{"compound": "DyTiGe", "space_group": "P4/nmm", "method": "DFT (r2SCAN)", "electric field gradient (EFG) Vzz at titanium nuclei [×10²¹ V/m²]": -0.48, "electric field gradient asymmetry η at the titanium nucleus": 0.00, "size of the Ti NMR quadrupolar coupling CQ [MHz]": 2.86, "highest Ti NQR frequency [MHz]": 0.612, "electric field gradient (EFG) Vzz at germanium nuclei [×10²¹ V/m²]": 1.43, "electric field gradient asymmetry η at the germanium nucleus": 0.00}